First-principles data

1. Nb₁₄WFe [P4/mmm, #123], neutral antisite Fe on the Nb sublattice (site 2 of 5), calculated in a cell of 32 atoms: r2SCAN-L density of states within about 0.4 eV of the Fermi energy 1.075 states/eV per atom
2. La₈GeP₃Te₄ [R-3m, #166], I atom occupying a Te lattice site (site 1 of 2), substituted fraction x = 1/8: r2SCAN substitution energy 0.72 eV
3. Sc8P3Te3S [R-3m], neutral P vacancy, 30-atom cell, from the pure elements: PET-MAD-S 1.6 (machine-learned potential) formation enthalpy 4.21 eV
4. Al2O3 [C2/c], (010) surface, 5.7 Å film: HSE06 calculated electronic band gap 5.09 eV [experiment: bulk Al2O3 (α, R-3c): band gap 8.8 eV (direct)]
5. TiTaC₂ [R-3m, #166], Mo atom occupying a Ti lattice site (site 2 of 3), x_Mo = 8.33%: r2SCAN density of states within about 0.4 eV of the Fermi energy 0.283 states/eV per atom
6. ScFe₂Al₄ [I4/mmm, #139], Zn atom occupying an Al lattice site, substituted fraction x = 1/16: r2SCAN density of states within about 0.4 eV of the Fermi energy 0.526 states/eV per atom, DOS spin polarization near EF -14.32 %, total spin moment per cell 17 Bohr magnetons, maximum spin magnetic moment on a single atom 2.389 Bohr magnetons
7. BaSr₃RhAu [Pmm2, #25]: PET-OMat-S (machine-learned potential) (remark: doubtful: the cell and its end members may not have kept one structure) ΔH_mix relative to Sr₄RhAu (P4/mmm) and Ba₄RhAu (P4/mmm) -0.282 meV per atom
8. LiSr₄Fe₃O₁₂ [Im-3m, #229], neutral missing O atom (next to 1 Fe), calculated in a cell of 40 atoms: PBEsol density of states within about 0.4 eV of the Fermi energy 0.183 states/eV per atom, DOS spin polarization near EF -0.65 %, maximum spin magnetic moment on a single atom 2.476 Bohr magnetons
9. K₂RbTlCd₂Si₂S₈ [P222, #16]: r2SCAN volume 24.9 A^3/atom
10. InCrO2 [R-3m], Mg substituting for In, 1 in 7: r2SCAN (remark: doubtful: it includes the strain energy of another functional's geometry) substitution energy -0.89 eV
11. HfIrGa₅ [P4/mmm, #123], neutral antisite Ga on the Ir sublattice, relative to the pure elements, supercell of 28 atoms: PBEsol formation enthalpy 2.59 eV
12. Ta4Pt5Zn [P4/mmm], (101) surface, 5.6 Å film: HSE06 (remark: doubtful) density of states within about 0.2 eV of the Fermi energy 0.498 states/eV per atom
13. CuBSSe [Cc, #9], Cl atom occupying a S lattice site, substituted fraction x = 1/10: PBEsol total spin moment per cell 1 Bohr magnetons, maximum spin magnetic moment on a single atom 0.181 Bohr magnetons
14. Mn₃Pt [Pm-3m, #221], (111) surface plane, 8.3 Å slab: PBEsol (remark: doubtful) mean distance to the closest neighbouring atom 2.417 angstrom, slab thickness between the outermost nuclei 6.383 angstrom, shortest interatomic contact 2.377 angstrom
15. HfSnS₄ [Imma, #74]: LAK electron effective mass m* 0.28 m₀
16. SrAl [P6₃/mmc, #194], (10-10) surface plane, 7.7 Å slab: r2SCAN surface formation energy 0.84 J m-2
17. BiSF [Pnma, #62], nanosheet, 2 monolayers: rVV10 harmonic average of the effective mass of holes over crystal directions 2.006 m₀
18. Sr₅CaZn₄Ga₂ [P3m1, #156]: MACE-MPA-0 (machine-learned potential) ΔHf -0.26 eV/atom
19. Fe₂PtPd [P4/mmm, #123], (110) surface plane, 9.5 Å slab: PBEsol calculated electronic band gap 0.00 eV
20. BaSrIn [F-43m, #216], (110) surface plane, 14.4 Å slab: HSE03 calculated electronic band gap 0.00 eV
21. BaClBr [Pnma, #62], neutral missing Ba atom, relative to the pure elements, supercell of 24 atoms: SevenNet-l3i5 (machine-learned potential) formation enthalpy 7.42 eV
22. Ir₇Al [Fm-3m, #225], Zn atom occupying an Al lattice site, substituted fraction x = 1/4: PBEsol (remark: doubtful) density of states within about 0.4 eV of the Fermi energy 0.801 states/eV per atom
23. Au₂Zn₂In [P4/mbm, #127], neutral antisite Au on the In sublattice, relative to the pure elements, supercell of 30 atoms: PET-OMAD-S (machine-learned potential) formation enthalpy -0.13 eV
24. CaRuCoSi₂ [I-4m2, #119], (100) surface plane, 10.0 Å slab: HSE06 work function φ 4.15 eV